Calculations on the gas-phase ion-pair formation e⁻ + SiCpCl → SiCl⁺ + Cp⁻ + e⁻ with CCSD(T)//ωB97X-D3(BJ) (remark: not checked against measurements) yield a thermochemical threshold at 0 K of 8.65 eV. Calculations on the gas-phase dissociative ionization e⁻ + Sn(OMe)4 → Sn(OMe)3⁺ + OCH3 + 2 e⁻ with B2GP-PLYP-D3(BJ)//ωB97X-D3(BJ) (remark: not checked against measurements) yield a thermochemical threshold at 0 K of 10.64 eV. Calculations on the gas-phase ion-pair formation e⁻ + TaCl4(dmp) → TaCl3(dmp)⁺ + Cl⁻ + e⁻ (dmp: 3-dimethylaminopropyl) with ωB97M-V//ωB97X-D3(BJ) (remark: not checked against measurements) yield a thermochemical threshold at 0 K of 6.31 eV. With PBE0-D3(BJ)//ωB97X-D3(BJ), we obtain for the gas-phase dissociative ionization e⁻ + WO2(NEtMe)2 → WO2(NEtMe)⁺ (rearranged) + NEtMe + 2 e⁻ (remark: not checked against measurements) a thermochemical threshold at 0 K of 11.72 eV. With CCSD(T)//ωB97X-D3(BJ), we obtain for the gas-phase dissociative electron attachment e⁻ + MoF(OH) → MoF⁻ + OH (remark: not checked against measurements; a ground state's spin is unsure) a thermochemical threshold at 0 K of 3.29 eV. With r2SCAN-D4//ωB97X-D3(BJ), we obtain for the gas-phase dissociative ionization e⁻ + TaF → Ta + F⁺ + 2 e⁻ (remark: not checked against measurements; includes a large, rough spin-orbit shift; an atom's spin-orbit lowering may be too small) a thermochemical threshold at 0 K of 23.54 eV. Calculations on the gas-phase dissociative ionization e⁻ + iPrCp → C8H10 (SMILES CC(C)C1=CC=C[C]1) + H⁺ + 2 e⁻ (parent molecule: isopropylcyclopentadienyl radical) with r2SCAN-D4//ωB97X-D3(BJ) (remark: not checked against measurements) yield a thermochemical threshold at 0 K of 18.28 eV. With ωB97M-V//ωB97X-D3(BJ), we obtain for the gas-phase dissociative ionization e⁻ + Ru(allyl)Cl(CO)2 → Ru(allyl)Cl(CO)⁺ + CO + 2 e⁻ (remark: not checked against measurements) a thermochemical threshold at 0 K of 9.28 eV. With B2GP-PLYP-D3(BJ)//ωB97X-D3(BJ), we obtain for dissociative ionization of gas-phase CFCl2Br by electron impact to give CCl2Br⁺ + F + 2e⁻ (remark: this method's mean absolute error is over its lab check's limit) a thermochemical threshold at 0 K of 12.27 eV. Calculations on dissociative ionization of gas-phase AlH(AsH3) by electron impact to give Al(AsH3)⁺ + H + 2e⁻ with r2SCAN-D4//ωB97X-D3(BJ) (remark: not checked against measurements; the neutral has a lower form) yield a thermochemical threshold at 0 K of 8.50 eV. Calculations on the gas-phase dissociative electron attachment e⁻ + TiMeCl2 → TiMeCl⁻ + Cl with B2GP-PLYP-D3(BJ)//ωB97X-D3(BJ) (remark: not checked against measurements; a ground state's spin is unsure; spin-contaminated) yield a thermochemical threshold at 0 K of 4.06 eV. Calculations on the gas-phase electron-impact dissociative ionization Rh(OAc) + e⁻ → Rh⁺ + OAc + 2e⁻ with PBE0-D3(BJ)//ωB97X-D3(BJ) (remark: not checked against measurements; an atom's spin-orbit lowering may be too small) yield a thermochemical threshold at 0 K of 10.91 eV. With ωB97M-V//ωB97X-D3(BJ), we obtain for the gas-phase ion-pair formation e⁻ + SnHBr3 → SnBr3⁺ + H⁻ + e⁻ (remark: not checked against measurements) a thermochemical threshold at 0 K of 10.32 eV. With r2SCAN-D4//ωB97X-D3(BJ), we obtain for the gas-phase dissociative electron attachment e⁻ + Rh(EtCp)(CO) → Rh(CO) + EtCp⁻ (remark: not checked against measurements; a ground state's spin is unsure) a thermochemical threshold at 0 K of 1.49 eV. Calculations on dissociative ionization of gaseous AlBr3(CO) into AlBr2(CO) + Br⁺ + 2 e⁻ by electron impact with r2SCAN-D4//ωB97X-D3(BJ) (remark: not checked against measurements) yield a thermochemical threshold at 0 K of 15.90 eV. Calculations on the gas-phase dissociative electron attachment e⁻ + 1-C6H12 → nPr + allyl⁻ (parent molecule: 1-hexene, allyl: allyl radical) with ωB97M-V//ωB97X-D3(BJ) (remark: not checked against measurements) yield a thermochemical threshold at 0 K of 2.64 eV.